amorphous ternary oxide containing indium and gallium in a mole ratio of 1 to 1, Ga atom (bonded to 4 O; 2.94 Å from the defect) at an O vacancy with one H 4.3 Å away (charge -1; as H on metal; the missing O was bonded to 1 In and 2 Ga; the metals nearest to the vacant site are Ga at 1.6 Å, Ga at 1.7 Å, In at 1.8 Å, Ga at 2.7 Å and Ga at 4.2 Å) by r2SCAN (remark: not checked against measurements; a learned potential made the glass; metals trap two of the electrons, and in HSE06 such forms are almost never as stable as charge +1; without the cell's charged background, about 0.2 eV higher per unit of positive charge; with the core hole its sign may differ) → initial-state ΔBE(Ga 1s) vs. the Ga mean in the defect-free film -0.41 eV, defect-induced initial-state shift in the Ga 1s binding energy of the same atom 0.08 eV
amorphous SiO2 with a surface OH density of 4.1 nm⁻², band of the bend of OH bonded to Si (the 2nd highest in wavenumber of 3 such; one mode per cell) at the reacting site after the step O-H* + SiMe3(NC4H8) → O-SiMe2(NC4H8)* + CH4, cell covering 1.5 square nanometres by rev-vdW-DF2 (remark: such values missed their lab check in r2SCAN+rVV10; one small patch, and a learned potential made the glass; the product may have lower forms) → harmonic vibrational frequency 1175 cm⁻¹
hexagonal pentatitanium trisilicide [P63/mcm], one added atom of titanium, Si-site kick-out, with the displaced Si kept in the cell by RPBE + dilute-defect thermodynamics (remark: not checked against measurements) → effective defect formation energy in the stoichiometric compound at low temperature 2.52 eV
cubic Al-Sc compound Al2Sc [Fd-3m], isolated 0.5 nm thick (100) slab, 5-layer slab, Al-terminated on both sides by RPBE on rescaled r2SCAN geometries → DOS at E_F 0.406 states/(eV atom)
amorphous In-Ga-Zn-O (In:Ga:Zn = 2:1:3), In atom (bonded to 5 O; 3.08 Å from the defect) (the lower in coupling of 2 such) at an O vacancy with one H 3.6 Å away (charge -1; as H on metal; the missing O was bonded to 1 In, 2 Ga and 1 Zn; the metals nearest to the vacant site are Ga at 1.3 Å, In at 1.7 Å, Zn at 2.7 Å, Ga at 3.1 Å and Zn at 3.3 Å) by r2SCAN (remark: such values missed their lab check, which had only other elements; a learned potential made the glass; metals trap two of the electrons, and in HSE06 such forms are almost never as stable as charge +1) → ¹¹⁵In quadrupolar coupling constant C_Q -261 MHz, EFG tensor asymmetry 0.30
surface reaction CH4* → CH3* + H* over θ-CuAl2(101) (Al/Cu termination) by RPBE//rev-vdW-DF2 (remark: not checked against measurements) → ΔE_r (each adsorbed species calculated separately) 0.36 eV
amorphous Ga-Zn oxide (Ga:Zn = 1:2), O atom (neighbours Ga at 1.85 Å (which has 4 O), Zn at 1.97 Å (4 O), Zn at 2.02 Å (4 O), Zn at 2.12 Å (5 O)), defect-free, quenched sample 6, 1 eV broadening, energy scale calibrated to ZnO's measured peak by r2SCAN with half a core hole (remark: such values missed their lab check; a learned potential made the glass) → O K-edge absorption onset at a cross section of 0.25 Mb 532.14 eV, O K-edge absorption centroid position in the 528–548 eV window 539.15 eV, energy position of peak 1 of 3 in the O K-edge X-ray absorption near-edge structure 535.9 eV, absorption peak position E_peak at the O K edge (peak 2 of 3) 538.4 eV, energy of the 3rd of 3 peaks in the O K-edge XAS spectrum 540.9 eV
cubic rhodium aluminide [Pm-3m], cadmium diffusing by the vacancy mechanism, occupying the Al lattice site, associated with a missing Al atom by r2SCAN → Bader charge on Cd at the saddle point 0.46 e, magnetic moment of Cd at the transition state 0 Bohr magnetons, transition-state relaxation volume 7.5 Å3, minimum Cd-Rh distance at the transition state 2.44 Å
clean (10-10) surface of AlN, surface Al atom (bonded to 3 N, and to F of the adsorbate; 0.1 Å above the adsorbate-free surface's top heavy atom; one of 3 alike) beside reacted hexafluorobutadiene (split into 3 × F (on Al) and C4F3 (on Al and N)), coverage = 1.08/nm2 by r2SCAN+rVV10 (remark: other products may be lower) → minimum Al–N bond length 1.87 Å, maximum bond distance r_max(Al–N) 1.94 Å, Al(surface)-F(adsorbate) bond distance 1.67 Å
amorphous ternary oxide containing indium and gallium in a mole ratio of 3 to 1, O atom (bonded to 2 In and 1 Ga; 3.56 Å from the defect) at interstitial H (charge -1; as H on metal; nearest metals Ga at 1.6 Å, In at 2.4 Å, In at 3.1 Å, In at 3.3 Å and Ga at 3.6 Å) by LAK on r2SCAN geometries (remark: such values missed their lab check; a learned potential made the glass; usually not the lowest form at this charge; includes a lasting rearrangement of the glass) → ¹⁷O NMR quadrupolar coupling parameter C_Q 5.15 MHz
bare Ge(100), with buckled dimers (p(2×2)), N atom (bonded to 2 C and Hf; one of 2 alike) of intact adsorbed Hf(NMe2)4, coverage 0.78 per nm² by r2SCAN on r2SCAN+rVV10 geometries → Bader atomic charge q(N) in the electronic ground state -1.26 e, Bader atomic charge q(N) in the core-hole final state, hole charge counted -1.19 e, ΔN_Bader of the adsorbate (core-hole state minus ground state, overestimates charge transfer) 0.30
Zn-site-doped InGaZnO4 (R3m, Sr/(Sr + Zn) = 6.25 at.%, N_Sr = 7.7×10²⁰ cm⁻³), Ga/Zn layer-ordered crystal, periodic neutral dopants on C_s sites, pristine r2SCAN cell, no SOC by r2SCAN (remark: not checked against measurements) → ΔE_VBM (doped minus undoped, host cores aligned) -0.034 eV, Bloch spectral weight of the VB edge 90 %, percentage contribution of strontium to the valence band maximum (VBM) 0.3 %, doping-induced conduction band edge shift (aligned at the host cores) 0.050 eV, conduction-band-edge spectral weight after doping 97 %, CBM weight on Sr 0.3 %
additional O atom in a-Zr41Si11N48, single configuration, highest saddle point along the easiest infinite (percolating) pathway, Zr/Zr/Si neighbours at 2.04/2.06/2.36 Å, no zero-point correction by r2SCAN (remark: not checked against measurements; a most stable site has a host atom moved to another place, and a lower one may have been missed; for H in metallic glasses such barriers are mostly above the measured ones; a learned potential made the glass) → diffusivity activation energy (E_a) 2.31 eV
a single W adatom on two layers of pseudomorphic Ir on Rh(111) by PBEsol (remark: not checked against measurements; the added element's arrangement is assumed) → lowest-barrier direction's hop activation energy 0.644 eV
amorphous ternary oxide containing indium and gallium in a mole ratio of 1 to 2, Ga atom (neighbours O at 1.87, 1.90, 1.93, 2.01 and 2.01 Å; nearest metal Ga at 2.80 Å; 2.31 Å from the defect) at interstitial H (charge +1; as a hydroxyl; nearest metals Ga at 2.3 Å, In at 2.7 Å, Ga at 3.1 Å, In at 3.3 Å and Ga at 3.3 Å) by r2SCAN ΔSCF (remark: not checked against measurements; a learned potential made the glass; without the cell's charged background, about 0.2 eV higher per unit of positive charge) → Ga 2p binding energy relative to the average for gallium in the defect-free film 0.22 eV
β-Ga2O3 [C2/m], vacancy on O's site, fourfold O site, charge +2 by r2SCAN + T-matrix (remark: not checked against measurements; the defect's scattering is probably a little low; a charged defect's resonance can depend on the cell's size; a lower structure may have been missed; this charge state may not be the stable one) → ν_res, lowest resonant scattering frequency of phonons, sharp or broad, from phase shifts 3.2 THz
F⁻-induced Si–O bond scission in the SiO2 model cluster Si(OH)F2-OSiH3 in water, associative attack at 1 molar etchant, with 4 more water molecules included explicitly by ωB97M-V/SMD//B3LYP-D4 (remark: this method missed its lab check) → ΔG for forming the fourth intermediate, an adduct, from the isolated reactants at 25 °C 24.2 kJ/mol, Gibbs free energy of the fifth transition state (Si–O bond cleavage) relative to the separated reactants at 25 °C 24.8 kJ/mol, ΔG(separated reactants → product complex) at 25 °C -10.1 kJ/mol
amorphous In-Ga oxide (In:Ga = 1:5), In atom (with a share of the trapped electrons; neighbours O at 2.10, 2.12, 2.15 and 2.24 Å; nearest metal Ga at 2.62 Å; 5.06 Å from the defect) at interstitial H (charge -1; as a hydroxyl; nearest metals In at 2.5 Å, Ga at 2.6 Å, Ga at 2.6 Å, In at 3.0 Å and Ga at 3.2 Å) by LAK ΔSCF on r2SCAN geometries (remark: not checked against measurements; a learned potential made the glass; metals trap two of the electrons, and in HSE06 such forms are almost never as stable as charge +1; without the cell's charged background, about 0.2 eV higher per unit of positive charge) → In 3d binding energy relative to the average for indium in the defect-free film -0.68 eV
Al [Fm-3m], interstitial B next to a vacancy of Al by r2SCAN + defect scattering theory → Δρ_0/c in the dilute limit 3.96 μΩ cm per at.%
clean Mo(110), band of the skeletal bend at N bonded to two C and two Mo (mixed with the skeletal bend at Mo bonded to 10 Mo and N; one mode per cell) at the reacting site after the step SiH3(NiPr2) → SiH3* + NiPr2*, cell covering 1.1 square nanometres by PBEsol (remark: such values missed their lab check in r2SCAN+rVV10; the product may have lower forms) → harmonic vibrational frequency 566 cm⁻¹
HCl/GeO2(110) (rutile, 8.4 molecules nm⁻² adsorbed on the clean surface), reaction HCl(g) → HCl(surface, split or whole), simulation cell with a 1.07 nm² cross-section parallel to the surface by rev-vdW-DF2//r2SCAN+rVV10 (remark: not checked against measurements; sensitive to the slab's thickness) → mean energy of reaction for building up this coverage from zero -0.80 eV, ΔE_r averaged over the coverage interval starting at 5.6 nm⁻² and ending at this coverage -0.31 eV
bare NiAl(110), ordered monolayer of the phosphonic acid C11H25O3P (R-PO(OH)2 → RPO3H* + ½ H2, R = undecyl), 3.46 molecules per nm², 2 per cell by optB88-vdW on rev-vdW-DF2 geometries (remark: not checked against measurements; noisy by about 0.05 eV) → substrate workfunction (WF) before SAM deposition 4.90 eV
P on Si's site with added H near the interface of SiO2 on Si(001) (model 3), 7.7 Å into the Si from interface 1 by HISS (remark: one site in one model; shallow levels aren't counted; the passivant doesn't stay bonded at the defect; its depth differs with its charge) → stable charge state at the Si VBM 2 e, q at E_F = E_CBM of Si 0.00 e
x = 1.75 composition of a-SiOₓ modeled by Si40O70, reaction Si-O + HCl → Si-Cl + H-O of one molecule with one Si-O bond, for one representative 1.62 Å Si–O bond, attacked Si coordinated by 4 O, leaving O by 2 Si, Si–O–Si angle 127° by r2SCAN+rVV10 (remark: barely checked against measurements; the glass is a bond-switching model; probably about 0.2 eV too low, to judge by coupled cluster on molecules) → TS energy (relative to the isolated molecule and bare glass) 1.61 eV, activation energy relative to the molecule's lowest-energy state next to the bond 1.84 eV